Calculated properties

| Crystal | System | Functional | Vertical displacement of TiO at 9.54 fs [Å] | Vertical displacement of TiO at 20.12 fs [Å] | Vertical displacement of TiO at 31.69 fs [Å] | Vertical displacement of TiO at 44.69 fs [Å] | Vertical displacement of TiO at 62.43 fs [Å] | Vertical displacement of TiO at 82.05 fs [Å] |
|---|---|---|---|---|---|---|---|---|
| TiN(100) in which 8.4 N per nm² have been replaced by O, from an initially bare slab | recoil ejection of TiO from the surface, one trajectory at a recoil energy of 10.32 eV, collective outward-normal kick to TiO including bridging ligands, 2 Ti-N, 2 Ti-O and 4 O-Ti surface bonds, Ti 0.36 Å below the highest atom, 0.71 nm² cell, 0 K | r2SCAN molecular dynamics | 0.52 | 1.05 | 1.55 | 2.03 | 2.57 | 3.03 |